First-principles data

monoclinic Pb5Te3SSe (Cm, monoclinic)
functional: rMS-RPBEl
formation energy: -0.39 eV/atom